When CoNi3Si2 in P-6m2 is calculated with TM (remark: doubtful: it includes the strain energy of another functional's geometry), the formation energy per atom is -0.6 eV atom⁻¹. When unstrained AgGaTe2 (chalcopyrite, I-42d) is measured, the band gap is 1.32 eV (direct). When AgGaTe2 in I-42d (+1.5% biaxial strain in the (001) plane) is calculated with r²SCAN, the calculated direct band gap is 0.686 eV.